r2SCAN+SOC run on VNi2Zn (space group P4/mmm, No. 123) finished: density of states within about 0.4 eV of the Fermi level = 0.675 states/eV per atom
HSE06 hybrid DFT run on Ti3Cu2Pb3 (space group P-62m) finished: density of states within about 0.4 eV of the Fermi level = 0.485 states/eV per atom
r2SCAN+D3(BJ)-ATM run on Mg5In (space group C2/m), Al substituting for Mg (site 3 of 3), 1 in 45 finished: density of states within about 0.4 eV of the Fermi level = 0.359 states/eV per atom
BEEF-vdW run on Fe3CoPtNi3 (space group Fmmm, No. 69) finished: density of states within about 0.4 eV of the Fermi level = 0.857 states/eV per atom, spin polarisation near the Fermi level = -47.79 %, largest spin moment on one atom = 2.748 μB
GGA-PBEsol run on Sr5InAl8 (space group R-3m, No. 166), neutral In antisite on the Sr site (18-fold site), simulation box of 28 atoms finished: density of states within about 0.4 eV of the Fermi level = 0.463 states/eV per atom
HSE06 hybrid DFT run on Sc4Rh2PdZn (space group R-3m), Zr substituting for Sc (next to 1 Pd, 4 Rh and 3 Zn), 1 in 16 finished: density of states within about 0.4 eV of the Fermi level = 0.459 states/eV per atom
r2SCAN meta-GGA run on KNa2 (space group P6_3/mmc, No. 194) finished: density of states within about 0.4 eV of the Fermi level = 0.552 states/eV per atom
MS-PBEl run on Mo15SiSb11 (space group Cm, No. 8) finished: density of states within about 0.4 eV of the Fermi level = 0.560 states/eV per atom
HSE12s run on HfZr4N5 (space group I4/mmm, No. 139), Nb incorporated on the Zr sublattice (site 2 of 2), with 25% niobium (remark: doubtful: the average over energy may be far from the value at the Fermi level itself, and can even change the other way) finished: density of states within about 0.4 eV of the Fermi level = 0.267 states/eV per atom
GGA-PBEsol run on VIrCoAl (space group F-43m, No. 216) finished: density of states within about 0.4 eV of the Fermi level = 0.595 states/eV per atom, spin polarisation near the Fermi level = 72.69 %, largest spin moment on one atom = 1.309 μB
r2SCAN meta-GGA run on Ti5NbAl6 (space group Immm, No. 71), neutral Al vacancy defect (next to 4 Al, 1 Nb and 7 Ti), simulation box of 36 atoms finished: density of states within about 0.4 eV of the Fermi level = 0.760 states/eV per atom
DFT-LDA run on CaMgIn (space group I4/mmm), neutral In vacancy, 30-atom cell finished: density of states within about 0.4 eV of the Fermi level = 0.637 states/eV per atom